Computed values

1. intermetallic BaAu₂Al (P6₃/mmc): r²SCAN ε″ (interband, 0.5 eV) 49, ε″ (interband, 0.75 eV) 33, ε″ (interband, 1 eV) 17, ε″ (interband, 1.25 eV) 11, ε″ (interband, 1.5 eV) 11, ε″ (interband, 2 eV) 9.4
2. SrHAsO₄·H₂O (Pbca): HSE theoretical E_g 6.16 eV
3. Ca2Zn3Al5 (Ibam): r²SCAN ε″ (interband, 0.5 eV) 22, ε″ (interband, 0.75 eV) 26, ε″ (interband, 1 eV) 21, ε″ (interband, 1.25 eV) 16, ε″ (interband, 1.5 eV) 25, ε″ (interband, 2 eV) 25
4. La2Mg2Rh4B (I4/mmm): r²SCAN unscreened Drude plasma frequency ħω_p 3.68 eV, minimum Drude plasma frequency over polarization directions 3.51 eV, lowest bulk plasmon energy 12.59 eV, solar absorptivity of the opaque material 46 %, T_lum (film thickness 10 nm) 25 %, hyperbolic bandwidth 0.00 eV
5. intermetallic Mn₂CoAl (P4mm): r²SCAN intensity reflection coefficient at 450 nm 49 %, intensity reflection coefficient at 550 nm 49 %, intensity reflection coefficient at 633 nm 48 %, intensity reflection coefficient at 650 nm 49 %
6. Ti3VIn2 (P-3m1): r²SCAN V atomic magnetic moment μ(V) 1.94 μ_B
7. RuZnTeO₆ (P4₂nm): r²SCAN formation energy from the elements -1.24 eV atom⁻¹
8. manganese iron silicide (Mn₂FeSi) (Pmmm): r²SCAN L* value 81, redness (a*) -2, b* (CIELAB color) 4, C* 5